Calculated properties

crystal, symmetry, system, functional, remark, ionization potential [eV]
MoSe2, -, sheet, DFT (PBEsol), -, 5.4
monoclinic BiSb3Se6, Cm, "sheet, 1 layer thick", r2SCAN+D3(BJ), -, 5.7
LiCuBr2, P-4m2, "sheet, 4 layers", PBE+D3(BJ)+SOC, -, 5.4
(11-20)-oriented rhombohedral Hg2S5Zn3 surface, R3m, 3.9 Å thin film, rev-vdW-DF2, -, 5.9
(10-10)-oriented trigonal Cu2GaInO4 surface, P-3m1, 8.2 Å thin film, revPBE+D3(BJ), -, 4.8
arsenopyrite (AsFeS), -, "(010) slab, 11.2 Å thin film", DFT (LDA), doubtful, 5.0
GaCl2, Pnna, "(001) surface, 14.2 Å film", DFT (PBE), -, 7.0
monoclinic Ga2SSe, Cm, "sheet, 4-layer stack", PBE0@PBE, doubtful, 5.9